First-principles data

| Compound | Space group | Method | Remark | E_f [eV per atom] |
|---|---|---|---|---|
| Ga2AlAs2Sb | P3m1 | PBE+D3(BJ) | doubtful: it includes the strain energy of another functional's geometry | -0.22 |